First-principles data

transition-state theory on rev-vdW-DF2//r2SCAN+rVV10 gives tetrakis(ethylmethylamido)hafnium adsorbed on a full inhibitor layer of ethanol (bound by EtOH → C2H5O* + ½ H2; 4.7 per nm²), less one molecule per cell, on Cu(111) (clean surface) (1.48 nm² cell, gas at 10 Pa) (remark: not checked against measurements; with estimated vibrations) a log10 of the equilibrium fractional coverage by the intact molecule at 250 °C, ignoring reactions of -9.6.
transition-state theory on r2SCAN+rVV10 gives MoF6 adsorbed on Co(0001) (clean surface) (0.84 nm² cell, gas at 10 Pa) a log10 of the equilibrium fractional coverage by the intact molecule at 250 °C, ignoring reactions of 0.0.
transition-state theory on r2SCAN+rVV10 gives MoO2Cl2 adsorbed on a full inhibitor layer of hexamethyldisilazane (bound by SiMe3(NHSiMe3) → Si2C6H18N* + ½ H2; 1.7 per nm²) on clean TiN(100) surface (1.78 nm² cell, gas at 10 Pa) (remark: not checked against measurements; its electronic state is in doubt; with estimated vibrations) a log10 of the equilibrium fractional coverage by the intact molecule at 400 °C, ignoring reactions of 0.0.
transition-state theory on ωB97M-V//r2SCAN+rVV10 gives tricarbonyl(trimethylenemethane)ruthenium adsorbed on a full inhibitor layer of HCOOH (bound by HCOOH + NH2* → CHO2* + NH3; 4.3 per nm²), less one molecule per cell, on non-crystalline Si₃N₄ with 4.3 surface NH₂ and 4.3 surface NH per square nanometer (1.16 nm² cell, gas at 10 Pa) (remark: not checked against measurements; one patch of a glass that a learned potential made; the slab has a lower form; with estimated vibrations) a log10 of the equilibrium fractional coverage by the intact molecule at 250 °C, ignoring reactions of -7.9.
transition-state theory on HSE06-D3(BJ)//r2SCAN+rVV10 gives bis(ethylcyclopentadienyl)ruthenium adsorbed on a full inhibitor layer of 1,3-dimethylimidazol-2-ylidene (bound by IMe + H* → C5H9N2*; 0.7 per nm²) on a-SiO₂ with an OH site density of 4.1 sites/nm² (1.45 nm² cell, gas at 10 Pa) (remark: not checked against measurements; one patch of a glass that a learned potential made; the slab has a lower form; with estimated vibrations) a log10 of the equilibrium fractional coverage by the intact molecule at 250 °C, ignoring reactions of -4.2.
transition-state theory on optB88-vdW//r2SCAN+rVV10 gives tetrakis(dimethylamido)molybdenum adsorbed on a full inhibitor layer of (dimethylamino)trimethylsilane (bound by SiMe3(NMe2) → SiC5H14N* + ½ H2; 2.0 per nm²) on bare W(110) (1.48 nm² cell, gas at 10 Pa) (remark: not checked against measurements; with estimated vibrations) a log10 of the equilibrium fractional coverage by the intact molecule at 250 °C, ignoring reactions of -7.8.
transition-state theory on rev-vdW-DF2//r2SCAN+rVV10 gives (ethylcyclopentadienyl)(pyrrolyl)ruthenium adsorbed on a full inhibitor layer of (dimethylamino)trimethylsilane (bound by SiMe3(NMe2) → SiC5H14N* + ½ H2; 1.9 per nm²) on bare Ru(0001) (1.57 nm² cell, gas at 10 Pa) (remark: not checked against measurements; with estimated vibrations) a log10 of the equilibrium fractional coverage by the intact molecule at 250 °C, ignoring reactions of -9.2.
transition-state theory on optB88-vdW//r2SCAN+rVV10 gives tricarbonyl(trimethylenemethane)ruthenium adsorbed on a full inhibitor layer of acetic acid (bound by AcOH + OH* → C2H3O2* + H2O; 4.1 per nm²) on a-TiO₂ with an OH site density of 4.1 sites/nm² (1.46 nm² cell, gas at 10 Pa) (remark: not checked against measurements; one patch of a glass that a learned potential made; with estimated vibrations) a log10 of the equilibrium fractional coverage by the intact molecule at 250 °C, ignoring reactions of -5.0.